{"formula": "Li8SnO6", "sg": "P63cm", "xc": "MACE-MPA-0 (machine-learned potential)", "second-order elastic constant C44 [GPa]": 50.30, "Hill-averaged Poisson ratio": 0.255, "longitudinal sound velocity vl (polycrystalline) [km s⁻¹]": 6.709, "transverse sound velocity vt of the polycrystalline aggregate [km s⁻¹]": 3.849, "Debye temperature from elastic wave velocities [K]": 583.0}